Calculated properties

- NiCr₂Te₄ [Fd3̄m]: DFT (r2SCAN) ΔE_f -0.35 eV atom⁻¹
- Zn2Sn2AsP3 [C2]: DFT (r2SCAN) EFG V_zz (As) -17.2 ×10²¹ V/m², η_Q(As) 0.55, absolute value of eQV_zz/h at the arsenic nucleus 129 MHz, frequency of the uppermost As NQR line 67.7 MHz
- C₁₄H₁₀ClNO₃S [P1̄]: hybrid DFT (HSE06) calculated smallest direct band-gap energy E_g,dir 3.60 eV, calculated band-gap energy (incl. SOC) 3.60 eV
- RhPd₂Al₃ [P4/mmm]: DFT (r2SCAN) (remark: metallic, and in good metals electrons carry most of the heat) Pugh's ratio B/G 2.48, longitudinal sound velocity v_L 5.98 km/s, v_t 3.06 km/s, Debye sound velocity v_D 3.43 km/s, Θ_D 425 K, minimum lattice thermal conductivity 1.2 W/(m·K)
- YScZn₂ [P4/mmm]: DFT (r2SCAN) electronic density of states at the Fermi level N(E_F) 0.79 per eV per atom
- Sr₂ZnNi₂(PO₄)₄ [P1]: r²SCAN+U DOS effective mass m_d* of the conduction band 4.2 mₑ, effective density of states in the conduction band at room temperature 2.2e+20 per cm³, energy separation to the next conduction band of the same spin 0.09 eV, separation between the spin-up and spin-down conduction band minima 2.27 eV, hole effective mass 12 mₑ, effective hole mass for density of states calculations 5.6 mₑ
- Ca3Rh [Cmcm]: r²SCAN+rVV10 EFG V_zz (Rh) 1.71 ×10²¹ V/m², η_Q(Rh) 0.46
- NbMnNi₂ [P4/mmm]: DFT (r2SCAN) absolute value of eQV_zz/h at the manganese nucleus 2.63 MHz, frequency of the uppermost Mn NQR line 0.788 MHz, EFG V_zz (Ni) 1.90 ×10²¹ V/m², η_Q(Ni) 0.47, absolute value of eQV_zz/h at the nickel nucleus 7.46 MHz, frequency of the uppermost Ni NQR line 3.87 MHz
- Ca₃BiO₆ [R3̄]: DFT (r2SCAN) logarithmic volume derivative of the magnetic moment 0.11, inverse volume compressibility 97.0 GPa
- RuRh₄Al₅ [P4/mmm]: DFT (r2SCAN) first-neighbor distance r(Ru–Al) 2.54 Å, first-neighbor distance r(Rh–Al) 2.55 Å
- HfCu₆Ga₆ [Immm]: DFT (r2SCAN) bandwidth of hyperbolic dispersion 0.00 eV, mean imaginary dielectric constant ε₂ due to interband transitions at wavelengths of 800 to 2500 nm 39
- Tm₃Sb [P4₂/n]: r²SCAN+rVV10 mean net atomic charge of Tm from Bader analysis 0.73 e, mean net atomic charge of Sb from Bader analysis -2.18 e
- Tl₂Cu₃NpF₁₂ [R3̄m]: r²SCAN+U+rVV10 mean net atomic charge of Tl from Bader analysis 0.92 e, mean net atomic charge of Cu from Bader analysis 1.46 e, mean net atomic charge of Np from Bader analysis 2.74 e, mean net atomic charge of F from Bader analysis -0.74 e
- Th₂Cr₂C₃ [C2/m]: DFT (r2SCAN) absolute value of eQV_zz/h at the chromium nucleus 25.3 MHz, frequency of the uppermost Cr NQR line 12.8 MHz
- ZrTaB₃ [Cmcm]: DFT (r2SCAN) mean imaginary dielectric constant ε₂ due to interband transitions at wavelengths of 800 to 2500 nm 34
- RhAuGa₄ [Imma]: DFT (r2SCAN) imaginary part of the interband dielectric function at 0.5 eV 115, imaginary part of the interband dielectric function at 0.75 eV 65, imaginary part of the interband dielectric function at 1 eV 31, imaginary part of the interband dielectric function at 1.25 eV 20, imaginary part of the interband dielectric function at 1.5 eV 15, imaginary part of the interband dielectric function at 2 eV 9.4